DFT results

Compound & Space group & Theory & Result \\
\hline
La$_{2}$CuAu$_{3}$Al$_{4}$ & P-4m2 & r²SCAN & real relative permittivity (n² − k²) at 633 nm -3.3; imaginary part of the dielectric constant at a wavelength of 633 nm 12 \\
K$_{2}$CdFeO$_{4}$ & I-4 & r2SCAN+U & energy offset ΔE to the next same-spin valence band 0.00 eV \\
Ba$_{2}$RuRhGe$_{2}$ & P-4m2 & r2SCAN+rVV10 & elastic shear modulus 21.6 GPa; Young's modulus E 52.3 GPa; Poisson's ratio (μ) 0.21; density 6.66 g/cm^3; K 15.1 GPa; universal anisotropic index 7.6 \\
BaRhIn$_{5}$ & P4/mmm & r²SCAN & average partial charge on barium by Bader partitioning 1.01 e; average partial charge on rhodium by Bader partitioning -0.97 e; average partial charge on indium by Bader partitioning -0.01 e \\